Computed values

chalcopyrite-type ZnSnSb2, point defect Ge(Sn), 1-in-10 replacement
functional: HSE06
theoretical widest DOS gap near the Fermi level E_F: 0.568 eV
theoretical energy of the lowest unoccupied state relative to the highest occupied state: 0.568 eV
experimental value: undoped ZnSnSb2 (chalcopyrite, I-42d): band gap = 0.4 eV (298 K)

LiCl2 (space group No. 2)
functional: evGW0@r2SCAN
theoretical widest DOS gap near the Fermi level E_F: 6.372 eV
theoretical energy of the lowest unoccupied state relative to the highest occupied state: 6.372 eV

BaCuAs (space group No. 198), point defect Ba(i)[0], periodic cell with 24 atoms
functional: HSE06
theoretical widest DOS gap near the Fermi level E_F: 0.761 eV
theoretical energy of the lowest unoccupied state relative to the highest occupied state: 0.000 eV

Cd4MnS5 (space group No. 82), point defect I(S) (next to 3 Cd and 1 Mn), 1-in-15 replacement
functional: PBEsol
remark: doubtful: the moment doesn't fit the electron count, so bands are partly filled on this k-mesh
theoretical widest DOS gap near the Fermi level E_F: 0.429 eV
theoretical energy of the lowest unoccupied state relative to the highest occupied state: 0.000 eV

Mg3Nb6O11 (space group No. 164)
functional: GW (G0W0@HSE06)
theoretical widest DOS gap near the Fermi level E_F: 1.485 eV
theoretical energy of the lowest unoccupied state relative to the highest occupied state: 1.485 eV

wadsleyite (Mg2SiO4), point defect As(Si), 1-in-4 replacement
functional: sX-LDA
remark: doubtful
theoretical widest DOS gap near the Fermi level E_F: 2.119 eV
experimental value: undoped Mg2SiO4 (forsterite, Pnma): band gap = 8.4 eV (single crystal)

Ag2Ga2S3Te (space group C2)
functional: DD-r2SCANH
theoretical widest DOS gap near the Fermi level E_F: 2.173 eV
theoretical energy of the lowest unoccupied state relative to the highest occupied state: 2.173 eV

SnS (space group No. 11)
functional: DD-r2SCANH
theoretical widest DOS gap near the Fermi level E_F: 0.675 eV
theoretical energy of the lowest unoccupied state relative to the highest occupied state: 0.675 eV
experimental value: SnS (herzenbergite, Pnma): band gap = 1.1 eV (indirect)

BaTa6O16 (space group No. 38)
functional: BEEF-vdW
theoretical widest DOS gap near the Fermi level E_F: 2.301 eV
theoretical energy of the lowest unoccupied state relative to the highest occupied state: 2.301 eV

wurtz-stannite Cu2CdSiSe4, point defect Bi(Cd), 1-in-4 replacement
functional: HSEsol
theoretical widest DOS gap near the Fermi level E_F: 0.825 eV
theoretical energy of the lowest unoccupied state relative to the highest occupied state: 0.825 eV
net μ_spin per cell: 1 μB
largest single-site spin moment (m_max): 0.329 μB

TeSe2, point defect V(Se)[0] in a sheet, periodic cell with 36 atoms
functional: r2SCAN
remark: doubtful: the cells may differ in a second way, such as a distortion that only some of them made, so their differences needn't come from the stated change
theoretical widest DOS gap near the Fermi level E_F: 0.942 eV
theoretical energy of the lowest unoccupied state relative to the highest occupied state: 0.942 eV

KScTi2O6 (space group No. 15)
functional: r2SCAN0
theoretical widest DOS gap near the Fermi level E_F: 6.098 eV
theoretical energy of the lowest unoccupied state relative to the highest occupied state: 6.098 eV